Computed values

We ran r²SCAN on Cs3BrCl2 [P-3m1] (remark: doubtful: it includes the strain energy of another functional's geometry) and found that its energy of mixing from CsCl and CsBr in the Pm-3m structure is 6.545 meV/atom.